Calculated properties

dried amorphous SiO2, with strained, exposed Si and 1.4 free OH per nm², C atom (in C5H9O2; bonded to 3 H and C; one of 3 alike) of reacted tBuCOOH (split into C5H9O2 (on Si) and H (on O)), coverage 0.69 per nm² by r²SCAN ΔSCF on r²SCAN+rVV10 geometries (remark: not checked against measurements; one small patch, and a learned potential made the glass; the surface is metastable, as it has a lower form; other products may be lower) -> core-level C 1s binding-energy shift (relative to C bonded to 3 H and C in gaseous tBuCOOH, a mean over 3 such atoms) 0.11 eV, initial-state part of the C 1s shift (relative to C bonded to 3 H and C in gaseous tBuCOOH, a mean over 3 such atoms) 0.63 eV, final-state (screening) part of the C 1s shift (relative to C bonded to 3 H and C in gaseous tBuCOOH, a mean over 3 such atoms) -0.52 eV
hydroxylated α-Al$_{2}$O$_{3}$(0001) termination with 15.3 μ-OH/nm², C atom (bonded to O and 2 C; one of 6 alike) of intact adsorbed In(acac)3, at a coverage of 0.73/nm² by PBEsol ΔSCF on r²SCAN+rVV10 geometries (remark: not checked against measurements; less sure, as electrons probably drifted into a level that the hole pulls down) -> core-level C 1s binding-energy shift (relative to C bonded to O and 2 C in gaseous In(acac)3) -0.91 eV
bare AlN(10$\bar{1}$0) surface, C atom (bonded to 3 H and N; one of 2 alike) of intact adsorbed SiH3(NMe2), at a coverage of 1.08/nm² by HSE06 ΔSCF on r²SCAN+rVV10 geometries (remark: not checked against measurements; at best metastable, as a reacted form is lower) -> core-level C 1s binding-energy shift (relative to C bonded to 3 H and N in gaseous SiH3(NMe2)) -1.22 eV
adsorbate-free β-Si$_{3}$N$_{4}$(0001), C atom (bonded to 3 H and Si; one of 2 alike) of intact adsorbed SiMe2(NMe2)2, at a coverage of 0.67/nm² by PBEsol ΔSCF on r²SCAN+rVV10 geometries (remark: not checked against measurements; the surface is metastable, as it has a lower form; at best metastable, as a reacted form is lower) -> C 1s CLS (ref.: C bonded to 3 H and 1 Si in BDMADMS gas) 0.72 eV
hydroxylated m-HfO$_{2}$($\bar{1}$11) slab with 2.3 singly coordinated and 2.3 bridge-bonded OH groups per nm² of surface, C atom (bonded to 3 H and N; one of 4 alike) of intact adsorbed SiH2(NMe2)2, at a coverage of 0.76/nm² by r²SCAN ΔSCF on r²SCAN+rVV10 geometries (remark: not checked against measurements; a bond of the surface opens) -> core-level C 1s binding-energy shift (relative to C bonded to 3 H and N in gaseous SiH2(NMe2)2) -0.79 eV, initial-state part of the C 1s shift (relative to C bonded to 3 H and N in gaseous SiH2(NMe2)2) 0.19 eV, final-state (screening) part of the C 1s shift (relative to C bonded to 3 H and N in gaseous SiH2(NMe2)2) -0.98 eV
hydroxylated wurtzite ZnO(0001) (5.6 bridging OH/nm²), C atom (in C3H9Sn; bonded to 3 H and Sn; one of 3 alike) of the adsorbed product of the step O-H* + SnMe4 → O-SnMe3* + CH4, at a coverage of 0.92/nm² by PBEsol ΔSCF on r²SCAN+rVV10 geometries (remark: not checked against measurements; the slab has an unscreened polarization field; the product may have lower forms) -> core-level C 1s binding-energy shift (relative to C bonded to 3 H and Sn in gaseous SnMe4) -1.39 eV
pristine W(110), C atom (in C5H5; bonded to H and 2 C, and to W of the surface; C-C 1.47 to 1.48 Å, C-surface W 2.36 Å; one of 2 alike) of the adsorbed product of the step CoCp2 → Co(C5H5)* + C5H5*, at a coverage of 0.88/nm² by RPBE ΔSCF on r²SCAN+rVV10 geometries (remark: not checked against measurements; the product may have lower forms) -> shift in C 1s core ionisation energy (binding energy plus adsorbate-free surface work function) relative to carbon attached to 4 H in CH$_{4}$ gas -1.92 eV
Ru(0001), with a full layer of H in fcc hollows, C atom (in a molecule with no bond to the surface; bonded to 3 H and O; 7.3 Å above the adsorbate-free surface's top heavy atom) of intact adsorbed Hf(OMe)4, coverage 0.99 per nm² by PBEsol ΔSCF on r²SCAN+rVV10 geometries (remark: not checked against measurements; the hole is probably overscreened in this small cell; a charge-transfer final state, so the main line may lie higher) -> core-level C 1s binding-energy shift (relative to C bonded to 3 H and O in gaseous Hf(OMe)4, after adding the adsorbate-free surface's work function) 0.47 eV